DFT results

We ran PBEsol on CaRuP in P4/nmm and found that its lowest optical phonon at the zone centre (negative if imaginary) is 158.8 cm⁻¹.
When a Sn-for-As substitution (Sn_As) in Pt5NiAs in Pmmm (substitution level 1/4) is calculated with r2SCAN (remark: doubtful: the run may have ended in a false, metastable or unconverged electronic or spin state), the substitution energy is -0.25 eV.
When ordered In0.75Ga0.25S in Pm is calculated with HSE12s, the theoretical widest gap near the Fermi level is 1.925 eV and the theoretical gap between filled and empty levels is 1.925 eV.
We ran HISS on the (110) surface of Ti4Ru5Ge in P4/mmm (8.6 Å film) and found that its theoretical band gap is 0.00 eV.
We ran HSE06 on a neutral Se vacancy in MoSeTe in P63mc (24-atom cell) and found that its theoretical widest gap near the Fermi level is 0.339 eV and its theoretical gap between filled and empty levels is 0.339 eV.
We ran PET-OMAD-S (machine-learned potential) on a B-for-Te substitution (B_Te) (site 2 of 2) in mitrofanovite Pt3Te4 (substitution level 1/16) and found that its substitution energy is 1.86 eV.
When Sc2GeTe in P63/mmc is calculated with MACE-MPA-0 (machine-learned potential) (remark: without LO-TO splitting), the top optical phonon is 246 cm⁻¹.
When the (010) surface of Sc3NO3 in P21/m (7.8 Å film) is calculated with r2SCAN, the theoretical band gap is 1.81 eV.
We ran HSE06 on Cd5InHg2Zn4S12 in Cm (two dopants in close proximity) and found that its theoretical gap between filled and empty levels is 0.000 eV.
When a (100) slab of MoRh2Cu in I4/mmm (7.7 Å thick layer) is calculated with BEEF-vdW, the density of states within about 0.2 eV of the Fermi level is 1.133 states/eV per atom.
We ran HSE06 on Sr2Na4SeS3 in Cm (remark: doubtful: it includes the strain energy of another functional's geometry) and found that its energy of mixing from SrNa2S2 and SrNa2Se2 in the P-3m1 structure is 4.671 meV/atom.
When a (11-20)-oriented slab of NbInS2 (approx. thickness 8 Å, Ta instead of the outermost Nb) is calculated with HSE06 (remark: doubtful), the density of states within about 0.2 eV of the Fermi level is 0.412 states/eV per atom.